{"compound": "Ag24(AsO4)7(PO4)", "space_group": "P-4, tetragonal", "method": "hybrid DFT (HSE06)", "volume [Å³/atom]": 16}
{"compound": "Cd2Ta2O7", "space_group": "Fd-3m, cubic", "method": "DD-r2SCANH with spin-orbit coupling", "excess of the least direct gap over the band gap by DD-r2SCANH [eV]": 0.41}
{"compound": "Ti4GaGe", "space_group": "P-6, hexagonal", "system": "point defect O_i", "method": "DFT (r2SCAN)", "binding energy of one added O atom [eV]": 4.56, "volume that one added O atom takes up [Å³]": 4.8, "change of the cell's net moment with one O atom added [μB]": 0.03}
{"compound": "Ag2CoGeO4", "space_group": "Pc, monoclinic", "method": "r2SCAN+U", "shear modulus [GPa]": 12, "Young's modulus [GPa]": 36}